Computed values

bare W(110) surface, MoCl5 adsorbed on a full inhibitor layer of 1,3-diisopropylimidazol-2-ylidene (bound by IiPr → C9H15N2* + ½ H2; 1.3 per nm²), 1.48 nm² cell by r2SCAN+rVV10 (remark: the inhibitors move aside, over an unknown barrier) → d(Cl_ads–W_surf), shortest 2.44 Å, d(Mo_ads–W_surf), shortest 2.64 Å, z(Mo, precursor) − z(top heavy atom, undisturbed layer) -2.5 Å, net charge of the adsorbed molecule by Bader charge analysis -2.12 e